According to PBEsol+DMFT, Pt3Co [Pm-3m] (+1.5% biaxial strain parallel to (001)) has a largest long-lived d-shell local moment in the paramagnetic state of 1.789 Bohr magnetons and a largest equal-time local magnetic moment of any d shell of 1.990 Bohr magnetons.
At the PBEsol+DMFT level, RuYK2O6 [Fm-3m] shows a largest long-lived d-shell local moment in the paramagnetic state of 0.465 Bohr magnetons, a largest equal-time local magnetic moment of any d shell of 1.754 Bohr magnetons and a QP mass enhancement of 1.232.
At the PBEsol+DMFT level, GaPd2Y [Fm-3m] shows a largest long-lived d-shell local moment in the paramagnetic state of 0.000 Bohr magnetons, a largest equal-time local magnetic moment of any d shell of 0.745 Bohr magnetons and a QP mass enhancement of 1.012.
According to PBEsol+DMFT, NbPdGa [P-6m2] has a largest long-lived d-shell local moment in the paramagnetic state of 0.149 Bohr magnetons, a largest equal-time local magnetic moment of any d shell of 1.765 Bohr magnetons and a QP mass enhancement of 1.120.
At the PBEsol+DMFT level, defect chalcopyrite Ga2MnSe4 shows a largest long-lived d-shell local moment in the paramagnetic state of 4.758 Bohr magnetons and a largest equal-time local magnetic moment of any d shell of 4.784 Bohr magnetons.
At the PBEsol+DMFT level, MoVTe4 [P-6m2] (-3% uniaxial strain along [1-100]) shows a largest long-lived d-shell local moment in the paramagnetic state of 0.777 Bohr magnetons, a largest equal-time local magnetic moment of any d shell of 2.010 Bohr magnetons and a QP mass enhancement of 1.734.
According to PBEsol+DMFT, InRh2Mg [Fm-3m] has a largest long-lived d-shell local moment in the paramagnetic state of 0.042 Bohr magnetons, a largest equal-time local magnetic moment of any d shell of 1.087 Bohr magnetons and a QP mass enhancement of 1.140.
According to PBEsol+DMFT, PtRh2Ir [I4/mmm] has a largest long-lived d-shell local moment in the paramagnetic state of 0.130 Bohr magnetons, a largest equal-time local magnetic moment of any d shell of 1.301 Bohr magnetons and a QP mass enhancement of 1.118.
At the PBEsol+DMFT level, Ga2ZnPdCa [I-4m2] shows a largest long-lived d-shell local moment in the paramagnetic state of 0.006 Bohr magnetons, a largest equal-time local magnetic moment of any d shell of 0.670 Bohr magnetons and a QP mass enhancement of 1.004.
At the PBEsol+DMFT level, RuY2Si2 [P4/mbm] shows a largest long-lived d-shell local moment in the paramagnetic state of 0.101 Bohr magnetons, a largest equal-time local magnetic moment of any d shell of 1.496 Bohr magnetons and a QP mass enhancement of 1.089.
At the PBEsol+DMFT level, NbHfS4 [P-6m2] shows a largest long-lived d-shell local moment in the paramagnetic state of 0.301 Bohr magnetons, a largest equal-time local magnetic moment of any d shell of 1.693 Bohr magnetons and a QP mass enhancement of 1.227.
According to PBEsol+DMFT, Nb6PtGa [Pm-3] has a largest long-lived d-shell local moment in the paramagnetic state of 0.191 Bohr magnetons, a largest equal-time local magnetic moment of any d shell of 1.741 Bohr magnetons and a QP mass enhancement of 1.139.
According to PBEsol+DMFT, Pt5Co [P4/mmm] has a largest long-lived d-shell local moment in the paramagnetic state of 1.497 Bohr magnetons, a largest equal-time local magnetic moment of any d shell of 1.873 Bohr magnetons and a QP mass enhancement of 2.087.
According to PBEsol+DMFT, MnSn2 [Pnnm] (remark: not the ground state) has a largest long-lived d-shell local moment in the paramagnetic state of 2.991 Bohr magnetons and a largest equal-time local magnetic moment of any d shell of 3.238 Bohr magnetons.
At the PBEsol+DMFT level, ScYNiSiO6 [R3] shows a largest long-lived d-shell local moment in the paramagnetic state of 1.861 Bohr magnetons and a largest equal-time local magnetic moment of any d shell of 1.903 Bohr magnetons.
At the PBEsol+DMFT level, Al5Co4Nb [P4/mmm] shows a largest long-lived d-shell local moment in the paramagnetic state of 0.205 Bohr magnetons, a largest equal-time local magnetic moment of any d shell of 1.716 Bohr magnetons and a QP mass enhancement of 1.364.
According to PBEsol+DMFT, Au2Mo3 [I4/mmm] (at the lattice parameters of Ta3Au2) has a largest long-lived d-shell local moment in the paramagnetic state of 0.140 Bohr magnetons, a largest equal-time local magnetic moment of any d shell of 1.795 Bohr magnetons and a QP mass enhancement of 1.121.
At the PBEsol+DMFT level, B19 TiNi [Pmma] shows a largest long-lived d-shell local moment in the paramagnetic state of 0.170 Bohr magnetons, a largest equal-time local magnetic moment of any d shell of 1.645 Bohr magnetons and a QP mass enhancement of 1.281.
According to PBEsol+DMFT, V4SiTe8 [F-43m] has a largest long-lived d-shell local moment in the paramagnetic state of 1.163 Bohr magnetons, a largest equal-time local magnetic moment of any d shell of 2.201 Bohr magnetons and a QP mass enhancement of 2.572.
At the PBEsol+DMFT level, Co2Ni2GeSi [P4mm] shows a largest long-lived d-shell local moment in the paramagnetic state of 0.457 Bohr magnetons, a largest equal-time local magnetic moment of any d shell of 1.430 Bohr magnetons and a QP mass enhancement of 1.617.
According to PBEsol+DMFT, hcp Fe [P63/mmc] (strained +2.25% in shear between [0001] and [1-100]) has a largest long-lived d-shell local moment in the paramagnetic state of 0.331 Bohr magnetons, a largest equal-time local magnetic moment of any d shell of 1.855 Bohr magnetons and a QP mass enhancement of 1.540.
At the PBEsol+DMFT level, NiCuIn [F-43m] (on the lattice of NiAuIn) shows a largest long-lived d-shell local moment in the paramagnetic state of 0.067 Bohr magnetons, a largest equal-time local magnetic moment of any d shell of 0.951 Bohr magnetons and a QP mass enhancement of 1.247.
According to PBEsol+DMFT, RhCo4 [I4/m] has a largest long-lived d-shell local moment in the paramagnetic state of 0.851 Bohr magnetons, a largest equal-time local magnetic moment of any d shell of 1.669 Bohr magnetons and a QP mass enhancement of 2.341.
According to PBEsol+DMFT, In3Ti [I4/mmm] has a largest long-lived d-shell local moment in the paramagnetic state of 0.242 Bohr magnetons, a largest equal-time local magnetic moment of any d shell of 1.722 Bohr magnetons and a QP mass enhancement of 1.228.
According to PBEsol+DMFT, RhBaGe3 [Fmm2] has a largest long-lived d-shell local moment in the paramagnetic state of 0.019 Bohr magnetons, a largest equal-time local magnetic moment of any d shell of 1.140 Bohr magnetons and a QP mass enhancement of 1.032.
According to PBEsol+DMFT, PdRu2Si2 [P4/mbm] has a largest long-lived d-shell local moment in the paramagnetic state of 0.057 Bohr magnetons, a largest equal-time local magnetic moment of any d shell of 1.419 Bohr magnetons and a QP mass enhancement of 1.125.
At the PBEsol+DMFT level, VSi [P213] shows a largest long-lived d-shell local moment in the paramagnetic state of 0.174 Bohr magnetons, a largest equal-time local magnetic moment of any d shell of 1.870 Bohr magnetons and a QP mass enhancement of 1.251.
At the PBEsol+DMFT level, AlTiCo2 [P4/mmm] shows a largest long-lived d-shell local moment in the paramagnetic state of 0.286 Bohr magnetons, a largest equal-time local magnetic moment of any d shell of 1.594 Bohr magnetons and a QP mass enhancement of 1.559.
According to PBEsol+DMFT, Co2MnGe [Fm-3m] (+1.6% uniaxial deformation along [111]) has a largest long-lived d-shell local moment in the paramagnetic state of 3.423 Bohr magnetons and a largest equal-time local magnetic moment of any d shell of 3.599 Bohr magnetons.
At the PBEsol+DMFT level, NiSrBr6 [R-3m] (at the lattice parameters of RaNiBr6) shows a largest long-lived d-shell local moment in the paramagnetic state of 0.058 Bohr magnetons, a largest equal-time local magnetic moment of any d shell of 1.072 Bohr magnetons and a QP mass enhancement of 1.096.
At the PBEsol+DMFT level, Ni8Sn [I4/mmm] (+3% biaxial strain in the (001) plane, other dimensions held) shows a largest long-lived d-shell local moment in the paramagnetic state of 0.288 Bohr magnetons, a largest equal-time local magnetic moment of any d shell of 1.033 Bohr magnetons and a QP mass enhancement of 2.198.
At the PBEsol+DMFT level, TiZr3Si4 [Pm] shows a largest long-lived d-shell local moment in the paramagnetic state of 0.080 Bohr magnetons, a largest equal-time local magnetic moment of any d shell of 1.623 Bohr magnetons and a QP mass enhancement of 1.052.